First-principles data

2×1-reconstructed Si(001) with rebonded SB steps, otherwise H-terminated, reaction In(CH3)3(g) → In(CH3)2* + CH3* (dissociative adsorption) at two neighbouring rebonded atoms at a step's foot (bare Si and bare Si), surface cell area 4.73 nm² by transition-state theory on r2SCAN+rVV10 (remark: this method missed its lab check on barriers; a barrierless path may exist; a lower path may exist) -> log10 of the rate coefficient in s⁻¹ for crossing the barrier out of the adsorbed state at 1000 °C 11.3